Calculated properties

molybdenum (Im-3m), substitutional Os on the Mo site at the maximum of the generalized stacking fault energy (GSFE) curve for 1/2[1-11] slip on the (110) plane by r2SCAN => osmium Bader net charge at the nearest site to the fault plane -1.17 e, distance between osmium and its closest atom, for Os on the site nearest the fault plane 2.644 Å, Bader charge on Os in the bulk-like region far from the fault -1.23 e, dNN(Os) far from the fault 2.738 Å, relaxation volume far from the fault -1.5 Å3
Ru (P63/mmc), Os on Ru's site at the I2 stacking fault on (0001) by r2SCAN => osmium Bader net charge at the nearest site to the fault plane -0.14 e, distance between osmium and its closest atom, for Os on the site nearest the fault plane 2.639 Å, Bader charge on Os in the bulk-like region far from the fault -0.12 e, dNN(Os) far from the fault 2.64 Å, relaxation volume far from the fault 0.6 Å3